Computed values

PBEsol predicts that a neutral oxygen vacancy (V_O) (site 1 of 5) in Zr₂O (P312, no. 149) (36-atom supercell, Zr-rich conditions) has an E_f of -0.32 eV.